We ran mBEEF on N2 Sc3 (P-3m1) and found that its formation energy is -1.67 eV per atom.

We ran BEEF-vdW on As2 C1 V2 (C2/m) and found that its average DOS within approximately ±0.4 eV of the Fermi level is 0.644 states/eV per atom.

We ran r2SCAN on ordered SnZnSe1.5Te0.5 (Cm) and found that its minimum optical phonon frequency ω_min at the Γ point (imaginary modes negative) is 37.45 1/cm.

We ran PET-OMAD-S (machine-learned potential) on C1 Ge3 Sn4 (P3m1) and found that its formation energy is 0.41 eV per atom.

When Cs1 Li1 S1 (R-3m) is calculated with PBEsol, the calculated density is 3.155 g cm⁻³, the average nearest-neighbour interatomic distance is 2.651 Å, the length of lattice vector a is 4.385 Å, the lattice parameter c is 32.60 Å and the mean bond length between the Li site and its 4 nearest neighbours is 2.595 Å.

When zirconium orthogermanate (ZrGeO4) (Cmmm) (+1.5% biaxial strain in the (001) plane) is calculated with PBEsol, the ΔE vs. the undeformed cell is 5.189 meV per atom and the mean biaxial stress (tension positive) is 5.223 GPa.

We ran PBEsol on Ba2 Cl2 F1 H1 (P-4m2) and found that its formation energy is -2.50 eV per atom.

When Au3 Cu3 Hf3 Ti2 Zr1 (Cmm2) (-1.2% uniaxial strain along [001]) is calculated with CHGNet 0.3.0 (machine-learned potential) (remark: without LO-TO splitting), the highest optical phonon frequency at Γ is 185 1/cm.